{"formula": "atomic N adsorbed on amorphous HfO2 with 6.7 OH per nm²", "case": "coverage 0.84 per nm²", "xc": "RPBE-D3//r2SCAN+rVV10", "remark": "not checked against measurements; one small patch, and a learned potential made the glass; a bond of the surface opens", "adsorption energy E_ads (negative = exothermic) [eV]": -1.67, "adsorption energy relative to ½ N2 [eV]": 3.39}
{"formula": "NHNH adsorbate on Ru(0001)", "xc": "optB88-vdW//rev-vdW-DF2", "remark": "the same calculation in rev-vdW-DF2 missed its lab check", "E_ads (negative if bound) [eV]": -2.50, "formation energy ΔEf with respect to gaseous NH3 and H2 [eV]": 0.67}
{"formula": "aniline adsorbed on dried amorphous SiO2, with strained, exposed Si and 1.4 free OH per nm²", "case": "not dissociated, surface concentration 0.69E14 cm-2", "xc": "rev-vdW-DF2//r2SCAN+rVV10", "remark": "the same calculation in r2SCAN+rVV10 missed its lab check; one small patch, and a learned potential made the glass; the surface is metastable, as it has a lower form", "adsorption energy E_ads (negative = exothermic) [eV]": -1.64}
{"formula": "AlClF2 adsorbed on CoAl(110) exposing both Al and Co atoms", "xc": "optB88-vdW//rev-vdW-DF2", "remark": "the same calculation in rev-vdW-DF2 missed its lab check", "E_ads (negative if bound) [eV]": -2.01, "formation energy referenced to solid Al and gas-phase HCl, HF and H2 [eV]": -5.82}
{"formula": "HNMe2 adsorbed on Si(100)-(2×1), with one NH2 and one H on each dimer, and every NH2 on the same side of the row", "case": "coverage 0.85 per nm², intact", "xc": "ωB97M-V//r2SCAN+rVV10", "remark": "not checked against measurements", "adsorption energy E_ads (negative = exothermic) [eV]": -0.48}
{"formula": "NiCp2 adsorbed on bare cubic TaN(100), distorted", "case": "not dissociated, surface concentration 0.65E14 cm-2", "xc": "rev-vdW-DF2", "remark": "the same calculation in r2SCAN+rVV10 missed its lab check; partly dissociated, with a bond stretched by over 18%; the thin slab distorts; the surface is metastable, as it has a lower form", "adsorption energy E_ads (negative = exothermic) [eV]": -2.88}
{"formula": "CH2NH adsorbed on Ti5Si3(0001) exposing both Si and Ti atoms", "xc": "rev-vdW-DF2", "remark": "this method missed its lab check; the program warned about an electronic state", "E_ads (negative if bound) [eV]": -2.83, "ΔEf (vs. CH4(g), NH3(g), H2(g)) [eV]": -0.42}
{"formula": "surface-bound AlH2I on aluminum-terminated Al3Ta(110)", "xc": "optB88-vdW//rev-vdW-DF2", "remark": "the same calculation in rev-vdW-DF2 missed its lab check", "E_ads (negative if bound) [eV]": -2.22, "formation energy, ΔE_form, using solid Al, HI gas and H2 gas as references [eV]": -2.47}
{"formula": "atomic H adsorbed on fluorinated α-Al2O3(0001), with 15.3 bridging F per nm²", "case": "0.73/nm² coverage", "xc": "RPBE-D3//r2SCAN+rVV10", "remark": "not checked against measurements", "adsorption energy E_ads (negative = exothermic) [eV]": -0.03, "adsorption energy relative to ½ H2 [eV]": 2.26}
{"formula": "Rh(acac)(CO)2 adsorbed on Rh(111) precovered with 10.2 O per nm²", "case": "1.57 nm² cell, acac: acetylacetonate", "xc": "RPBE//rev-vdW-DF2", "remark": "the same calculation in rev-vdW-DF2 missed its lab check on clean surfaces", "E_ads (negative if bound) [eV]": 0.57}
{"formula": "AlCl3 adsorbed on bare anatase TiO2(001)", "case": "coverage 0.78 per nm², intact", "xc": "HSE06-D3//r2SCAN+rVV10", "remark": "not checked against measurements; partly dissociated, with a bond stretched by over 18%; the real surface's reconstruction is left out; counts from the monomer, though the vapour can be largely dimers; a bond of the surface opens", "adsorption energy E_ads (negative = exothermic) [eV]": -4.83}
{"formula": "EtNH2 adsorbed on β-Si3N4(0001) with 6.0 NH2 and 6.0 NH per nm²", "case": "not dissociated, surface concentration 0.67E14 cm-2", "xc": "r2SCAN+rVV10", "remark": "not checked against measurements", "adsorption energy E_ads (negative = exothermic) [eV]": -0.40}